DFT results

compound; space group; system; observed; theory; remark; result
Y3BiO4Se2; Amm2, orthorhombic; +1% biaxial strain in the (010) plane, other dimensions held; -; PBEsol; doubtful: the k-points may have missed a band edge, or a crossing of bands; harmonic average of the effective mass of holes over crystal directions 0.699 mₑ
SiO2; P6222; -2% biaxial strain in the (0001) plane; unstrained SiO2 (β-quartz, P6222): a = 5.01, c = 5.47 Å (high-temperature phase), density 2.53 g/cm³; PBE; -; "lattice parameter a 5.005 Å; lattice parameter c 5.718 Å; mass density 2.413 g/cm³; ⟨d_NN⟩ 1.618 Å; minimum distance from O to its nearest neighbors 1.618 Å; distance from O to its farthest first-shell neighbor 1.618 Å"
WGeSi; Cmmm, orthorhombic; +1.2% biaxial strain in the (001) plane; -; PBE; -; "average DOS within approximately ±0.2 eV of the Fermi level 0.219 states/eV per atom; E_strained − E_unstrained 6.073 meV atom⁻¹; avg. in-plane stress (+ = tension) 5.461 GPa"
GeSnO2; P4mm, tetragonal; -; -; LDA; -; electron effective mass 0.28 mₑ